At the r²SCAN level, an arsenic-on-oxygen substitution in α-alumina (q = +1) shows a q_Bader(O) for one atom 2.0 Å from the defect center of -1.47 e, a q_Bader(Al) for one atom 2.2 Å from the defect center of 2.42 e, an avg. Bader charge (2 Al sites, 2.3 Å from defect center) of 2.46 e, a q_Bader(O) for one atom 2.6 Å from the defect center of -1.64 e, an avg. Bader charge (2 O sites, 2.7 Å from defect center) of -1.67 e and a q_Bader(Al) for one atom 2.7 Å from the defect center of 2.49 e.
At the r²SCAN level, the oxygen-germanium pair (O(i)–Ge(Si)) in alpha-quartz silica (P3221) (charge -2, atom: O with 1 Si at 1.67 Å and 1 Ge at 1.86 Å, part of the defect) shows an O Bader charge q (ground state) of -1.48 e and a defect-induced change in the Bader charge on oxygen of 0.15 e.